Q: What does PBEsol give for Sc4InAl2GaN8 in P2/m, no. 10 (remark: doubtful: the cell and its end members may not have kept one structure)?
A: The energy of mixing ΔE_mix (reference states: Sc4InAl3N8 and Sc4InGa3N8, both in space group P2/m) is 0.133 meV per atom.